First-principles data

When TiIrGeSi in Cmmm, No. 65 is calculated with PBEsol, the frequency of the lowest Γ-point optical mode (negative values denote imaginary frequencies) is 46.08 cm^-1.